r2SCAN+rVV10 gives the (10$\bar{1}$1) face of rhombohedral CoNi$_2$Al$_2$ (R$\bar{3}$m, #166) (film thickness 9.1 Å) (remark: doubtful: it includes the strain energy of another functional's geometry) a surface energy σ of 2.05 J/m2.

DFT (PBEsol) predicts that cubic MnFeNiGa (F$\bar{4}$3m, #216) has a Θ$_D$ (elastic) of 469.5 K.